With PET-OMat-S (machine-learned potential), we obtain for InAl2N3 (P3m1) (-1% uniaxial strain along [0001]) a κ$_{l}$,avg (300 K) of 72.70 W/m·K, a phonon thermal conductivity perpendicular to the c-axis at 300 K of 87.42 W/m·K, a κ$_{L}$,c(300 K) of 43.26 W/m·K and a lattice thermal conductivity (κ$_{xx}$ + κ$_{yy}$ + κ$_{zz}$)/3 at 300 K with one isotope per element of 73.17 W/m·K.